Computed values

According to DFT (PBEsol), NaLiCrO4 (I-4) (remark: doubtful) has a directional harmonic mean hole mass ⟨1/m$_h$*⟩⁻¹ of 7.700 m_0. According to DFT (PBEsol), yttrium bromide (P6$_3$/m) (using the CeBr$_3$ cell parameters) (remark: doubtful) has a directional harmonic mean hole mass ⟨1/m$_h$*⟩⁻¹ of 1.869 m_0. At the SG4 level, ZnCaBaP$_2$ (Cmc2$_1$) shows a directional harmonic mean hole mass ⟨1/m$_h$*⟩⁻¹ of 0.733 m_0. According to DFT (PBEsol), Ti$_2$ZrBa$_3$O$_9$ (Amm2) ((001) biaxial strain, ε = -0.5%) (remark: doubtful) has a directional harmonic mean hole mass ⟨1/m$_h$*⟩⁻¹ of 1.349 m_0.